fluorinated (-111) surface of monoclinic HfO2 with 18.3 fluorine atoms per square nanometer, recoil ejection of HfF from the surface, kick along the outward normal to the group HfF as a whole with ligands that it shared with its neighbours, which has 4 Hf-O, 3 Hf-F and 1 F-Hf bonds to the surface and whose Hf lies 2.72 Å below the highest atom, 1.31 nm² cell at 0 K
functional: RPBE on r²SCAN geometries
remark: not checked against measurements
unrelaxed binding energy of HfF (cost of removal as a neutral unit, all atoms fixed): 16.87 eV

amorphous indium zinc oxide (2:1 In:Zn) with one O replaced by F, at an O site originally bonded to In at 2.05 Å, In at 2.11 Å, In at 2.13 Å
functional: r2SCAN
remark: a learned potential made the glass; not checked against measurements; one site in one model; includes a lasting rearrangement of the glass
Fermi level, counted upwards from the conduction band minimum, at which the ion takes two electrons and parts into a neutral O vacancy and a distant ion (charge +1): 0.86 eV

SiHI2 adsorbed on Co/Si-terminated CoSi(100) precovered with 0.6 iPr-dad per nm², 1.56 nm² cell, iPr-dad: 1,4-diisopropyl-1,4-diazabutadiene
functional: RPBE//rev-vdW-DF2
remark: the same calculation in rev-vdW-DF2 missed its lab check on clean surfaces; an adsorbed state may be short-lived
formation energy E_f with respect to gaseous HI, SiH4 and H2: -2.27 eV

reaction AlH(N(CH3)3)* → Al(N(CH3)3)* + H* on Al-terminated D023-ZrAl3(110)
functional: harmonic transition-state theory on rev-vdW-DF2
remark: this method missed its lab check on barriers
base-10 logarithm of the forward reaction rate constant in s⁻¹ at 200 °C: 9.1
base-10 logarithm of the forward reaction rate constant in s⁻¹ at 300 °C: 9.8
base-10 logarithm of the forward reaction rate constant in s⁻¹ at 400 °C: 10.3
common logarithm of the rate constant of the back reaction in s⁻¹ per site, at 300 °C and unit coverages: 9.8

Ir(100) with adsorbed BHOC(CH3)(CHC(CH3)(O))
functional: rev-vdW-DF2
shortest B–Ir bond length between adsorbate and surface: 2.08 Å
shortest C–Ir bond length between adsorbate and surface: 2.15 Å
shortest O–Ir bond length between adsorbate and surface: 2.14 Å
B-H bond length of the adsorbed species: 1.21 Å
B-O bond length of the adsorbed species: 1.36 Å
longest O-C bond length in the adsorbate: 1.43 Å

amorphous In-Ga-Zn-O (In:Ga:Zn = 1:4:1), O atom (bonded to 3 Ga; 2.79 Å from the defect) at an O vacancy (charge +2; the missing O was bonded to 2 Ga and 1 Zn; nearest metals Ga at 2.1 Å, Ga at 2.4 Å, Ga at 2.8 Å, Ga at 3.0 Å and Zn at 3.2 Å)
functional: HSE06 on r²SCAN geometries
remark: such values missed their lab check; a learned potential made the glass
¹⁷O C_Q: 5.87 MHz

OH-functionalized amorphous SiO2 (4.1 groups/nm²), reaction O-H* + O-InCl2* → (O)2InCl* + HCl (later ligand exchange; following O-H* + InCl3 → O-InCl2* + HCl; the grafted In is bonded to one O and one OH of the surface), 1.45 nm² cell
functional: r²SCAN+rVV10
remark: one patch of a glass that a learned potential made; the saddle may be that of another motion; so low a frequency is only rough
lower bound on the imaginary frequency of the transition state: 148 cm⁻¹

hexagonal La2O3 (space group P-3m1, trigonal), chromium substituting for lanthanum, net spin 1 μB at charge +2 and 2 μB at charge +1
functional: HISS
remark: the host also self-traps holes; such barriers missed their lab check, and real ones can be far lower
classical h⁺ capture barrier (CCD curve crossing, q_initial = +1): 0.00 eV
Marcus hole-capture barrier, q = +1: 0.00 eV

rocksalt-structured GaN with 4.17% of its cation sites taken by Mg and 4.17% by Sn, stress-free, one quasi-random Ga44Mg2Sn2N48 cell
functional: HSE06 on r²SCAN+rVV10 geometries
remark: the same calculation in r2SCAN+rVV10 missed its lab check
energy relative to the wurtzite phase: 873.5 meV per formula unit

ZrN (space group Fm-3m, cubic), P_i migration, at rest P takes a site of N and pushes that atom out, under 1 bar of P2, as if the solution stayed dilute and no compound formed
functional: RPBE + harmonic transition-state theory on rescaled r²SCAN geometries and vibrations
remark: not checked against measurements; the small cell strains the saddle, raising its energy
log₁₀ of the permeability Φ (atoms m⁻¹ s⁻¹) at 100 °C: -84.3
log₁₀ of the permeability Φ (atoms m⁻¹ s⁻¹) at 400 °C: -38.7
log₁₀ of the permeability Φ (atoms m⁻¹ s⁻¹) at 800 °C: -17.5

4H-SiC, boron-germanium pair (B_C–Ge_Si), 4H polytype, charge +1, spin 1, on the hexagonal site of Si and the quasi-cubic site of C, about C1 symmetry, nucleus: Si with 3 C at 1.87 to 1.89 Å and 1 B at 1.99 Å, 1.99 Å from the atom with the most spin
functional: DD-PBE0 on HSE06 geometries
remark: the ground state is unsure
Voronoi atomic spin population ρ: 0.079 electrons

amorphous SiOCN with 11% H (modelled as Si40O40N18C10H14), reaction Si-C + CH3OH → Si-OCH3 + H-C of one molecule with one Si-C bond, at one 1.86 Å bond picked as typical, with the attacked Si bonded to 2 O, 1 N and 1 C, and the leaving C to 2 H and 2 Si at angles of 109°, 110° and 112° to the bond
functional: r²SCAN on r²SCAN+rVV10 geometries
remark: barely checked against measurements; the glass is a bond-switching model; probably about 0.2 eV too low, to judge by coupled cluster on molecules
transition state energy ETS (referenced to the free gas and pristine glass): 2.63 eV
activation barrier ΔE‡ referenced to the molecule's most stable precursor state at the bond: 3.08 eV

amorphous Si3N4 at surface coverages of 4.3 nm⁻² for NH2 and 4.3 nm⁻² for NH, loss peak (mostly the N-H stretch of NH bonded to two Si) in the infrared difference spectrum (after less before, reacting groups only, field normal to the surface, 20 cm-1 line width) of the step N-H* + SiMe3(NMe2) → N-SiMe3* + HNMe2, 1.2 nm² cell
functional: r²SCAN+rVV10
remark: such values missed their lab check in r2SCAN+rVV10; one small patch, and a learned potential made the glass; the product may have lower forms
band position (harmonic approximation): 3555 cm⁻¹

H/Si(110) (H-capped everywhere but the reacting site), band of the symmetric Ge-H stretch of GeH3 bonded to Ge (mixed with the symmetric Ge-H stretch of GeH3 bonded to Si; one mode per cell) at the reacting site after the step Ge2H6(g) → GeH3* + GeH3* (at two bonded surface atoms (bare Si and bare Ge)), 1.3 nm² cell
functional: PBEsol
remark: not checked against measurements; the product may have lower forms
absolute IR intensity A per cell (E-field perpendicular to the surface): 42 km/mol

Rh(C2H4)(acac) + HF → RhH(C2H4)(acac)F (gas phase, oxidative addition), acac: acetylacetonate
functional: ωB97X-D3(BJ)
remark: a species has a lower, rearranged form
Hirshfeld charge of the rhodium atom in the product: 0.49 e

α-SnO (space group P4/nmm, tetragonal), fluorine-hydrogen pair (F_O–H_i), charge 0, C2 but nearly C2v symmetry, local vibrational mode: the 3rd highest of 3
functional: r2SCAN
harmonic wavenumber ν̃: 632 cm⁻¹

gaseous TiCpBr2, name: dibromo(cyclopentadienyl)titanium
functional: CCSD(T)//ωB97X-D3(BJ)
remark: not checked against measurements
adiabatic ionization energy: 7.51 eV
vertical electron affinity: 1.24 eV
adiabatic electron affinity: 1.54 eV
E(neutral) − E(anion) at the anion's equilibrium geometry: 1.80 eV

zinc-blende InP (space group F-43m, cubic), carbon-vacancy pair (C_P–V_P), charge +1, spin 1/2, about Cs symmetry, nucleus: C with 4 In at 2.17 to 2.26 Å, part of the defect, 6.62 Å from the atom with the most spin
functional: r²SCAN on HSE06 geometries
remark: this charge is never the stable one
Voronoi atomic spin population ρ: 0.007 electrons

scission of the Sn-O linkage in Sn(OH)3-OIn(OH)2(H2O), a cluster model for an oxide containing In, Ga, Zn or Sn such as IGZO or ITO, by HCl in water, 3 further explicit waters, etchant at 1 mol/L, its parts already together, a path on which the metal first binds the new group
functional: PBE0-D3(BJ)/SMD//B3LYP-D4
remark: this method missed its lab check; the metal has fewer neighbors than in many solids, so may react far more easily than its film; the metal may hold too few waters; ωB97M-V's barriers on metals are below measured ones; forms with a further bridge, which can be much lower, were left out
Gibbs free energy barrier at 25 °C (largest rise from the reactants or any preceding minimum): 45.6 kJ/mol
log10 of the Eyring rate constant per bond (s⁻¹) at 25 °C and 1 M preassociated etchant: 4.8

a-HfO2 on a-In3GaZn2O8, O atom (bonded to 3 Hf at 2.00 to 2.22 Å; 2.8 Å from the defect's centre; 1.9 Å into the amorphous HfO2 from the interface) at an O vacancy (charge 0; 0.7 Å into the amorphous In3GaZn2O8 from the interface) in a stack
functional: r²SCAN ΔSCF on HSE06 geometries
remark: atoms' shifts narrowly missed their lab check; one small model of the interface
O 1s core-level shift relative to the same atom in the defect-free structure: -0.02 eV

lone Os ad-atom on Rh(110)
functional: transition-state theory on PBEsol
remark: the same calculation in r2SCAN+rVV10 missed its lab check on barriers; functionals disagree on its spin
single-path hopping rate in the second most favorable direction at 25 °C: 8.1e-26 s⁻¹
single-path hopping rate in the second most favorable direction at 100 °C: 2.5e-18 s⁻¹
single-path hopping rate in the second most favorable direction at 250 °C: 8.7e-10 s⁻¹
single-path hopping rate in the second most favorable direction at 400 °C: 4.7e-05 s⁻¹

rhombohedral Bi2Se3, silicon substituting for selenium, on the 6c site with 3 Bi neighbours at a mean 2.85 Å
functional: r²SCAN+rVV10
nearest-neighbour distance dNN of Si (neighbour: Se), charge +4: 2.35 Å
displacement of Si from the lattice site in charge state +4: 2.21 Å
nearest-neighbour distance dNN of Si (neighbour: Se), charge 0: 2.38 Å
displacement of Si from the lattice site in charge state 0: 0.45 Å
nearest-neighbour distance dNN of Si (neighbour: Bi), charge -2: 2.77 Å
displacement of Si from the lattice site in charge state -2: 0.38 Å

alpha-Al2O3 (space group R-3c, rhombohedral), germanium-germanium pair (Ge_Al–Ge_Al), charge +1, spin 1/2, about C3 symmetry, nucleus: O with 4 Al at 1.85 to 1.98 Å, 4.14 Å from the atom with the most spin, mean of 3 alike
functional: DD-PBE0 on HSE06 geometries
remark: this charge is never the stable one
Fermi contact hyperfine coupling a_iso of ¹⁷O: -4.19 MHz
¹⁷O anisotropic hfi parameter (A∥ − a)/2: -0.69 MHz
quadrupolar coupling constant χ of oxygen-17: 2.24 MHz
Voronoi atomic spin population ρ: 0.004 electrons

MgZn3Se4 (space group P-43m), interstitial Cr, an ordered alloy
functional: HSE06
nearest-neighbour distance dNN of Cr (neighbour: Se), charge +2: 2.66 Å
nearest-neighbour distance dNN of Cr (neighbour: Se), charge +1: 2.51 Å